First-principles data

r²SCAN on r²SCAN+rVV10 geometries predicts that a surface Hf atom (bonded to 7 O; 1.5 Å below the adsorbate-free surface's top heavy atom) beside the adsorbed product of the step O-H* + SiMe3(NMe2) → O-SiMe3* + HNMe2 on surface-hydroxylated m-HfO2(-111) (2.3 OH_t and 2.3 OH_br per nm²) (surface coverage 0.76 nm⁻²) (remark: the product may have lower forms) has a Bader charge of Hf (ground state) of 2.68 e and a Bader charge of Hf (with the core hole, counting its charge) of 2.82 e. DFT (r2SCAN) gives a V_O center in HfZrO4 (space group No. 7) (polar orthorhombic phase, Hf and Zr in alternate (001) planes, charge -2, on the O site with 2 Hf at 2.13 to 2.25 Å and 2 Zr at 2.13 to 2.26 Å, atom: Hf with 6 O at 2.06 to 2.25 Å, 2.1 Å from the defect) (remark: the vacancy's electrons may be shared out unevenly) a Bader charge of Hf (ground state) of 2.03 e and a change in the Bader charge of Hf (from the perfect crystal) of -0.63 e. r²SCAN+rVV10 gives one hafnium atom on free-standing monolayer 1H-MoS2 with a vacancy of one molybdenum and all its six sulfur neighbours (at its adsorption site) a Bader charge of Hf of 1.71 e, a Hirshfeld moment of Hf of 0.01 μB, a net spin moment of 2 μB, a shortest Hf-S distance of 2.58 Å and a shortest Hf-Mo distance of 3.06 Å. r²SCAN on r²SCAN+rVV10 geometries gives a Hf atom (bonded to 12 C) of intact adsorbed HfCp2Me2 on adsorbate-free Ru (0001) facet (surface coverage 0.99 nm⁻²) (remark: at best metastable, as a reacted form is lower; a charge-transfer final state, so the main line may lie higher) a Bader charge of Hf (with the core hole, counting its charge) of 1.91 e and an adsorbate's gain of Bader electrons with the core hole (which overstates the charge transfer) of 0.87.